Simulation summary

Cs8HfMo6O24 [C2/m] by DFT (r2SCAN) → volume 20.5 Å³ per atom
Cr5Mn6Al [Cmmm] by DFT (r2SCAN) → volume 14.2 Å³ per atom
NiPd$_4$Zn$_5$ [P4/mmm, no. 123] by DFT (r2SCAN) → volume 13.5 Å³ per atom
AuGa$_3$Y$_2$ [Cm, no. 8] by DFT (r2SCAN) → volume 20.4 Å³ per atom
In$_{11}$Te$_{16}$ [P$\bar{4}$m2, no. 115] by r2SCAN+rVV10 → volume 33.6 Å³ per atom
Au$_2$Ca$_5$Rh$_2$ [Cmce, no. 64] by DFT (r2SCAN) → volume 24.7 Å³ per atom
GeMnO$_6$Te [P312, no. 149] by r2SCAN+U → volume 11.3 Å³ per atom
Cu$_3$Pd$_6$Sn [P2$_1$/m, no. 11] by DFT (r2SCAN) → volume 14.4 Å³ per atom
Ba$_7$Ca$_2$ [P$\bar{3}$1m, no. 162] by DFT (r2SCAN) → volume 62.7 Å³ per atom
Ba$_2$SiZn$_2$ [C2/m, no. 12] by DFT (r2SCAN) → volume 30.5 Å³ per atom
BaGe$_2$Ni$_3$ [P6$_3$/mmc, no. 194] by DFT (r2SCAN) → volume 17.7 Å³ per atom
Cu$_3$Rh$_3$Se$_8$ [R$\bar{3}$m, no. 166] by DFT (r2SCAN) → volume 19.5 Å³ per atom